Simulation summary

* Fe6TlSn in P4/mmm, tetragonal: DFT (PBEsol) atomic volume 13.3 Å^3/atom
* MgHgGe2As4 in I-4, tetragonal: GAM atomic volume 27.0 Å^3/atom
* H8N2ClF in F-43m, at 7.5 GPa: HSE06 hybrid DFT atomic volume 6.8 Å^3/atom
* ScHf2Fe9 in R-3m, rhombohedral, -1.5% uniaxial strain along [0001]: DFT (PBEsol) atomic volume 12.8 Å^3/atom